First-principles data

formula; space group; theory; remark; hole eff. mass (directional harmonic avg.) [m_e]
Ba4AsSe2I; P2/m; LDA; doubtful: the gap is so narrow that the bands may be inverted; 0.367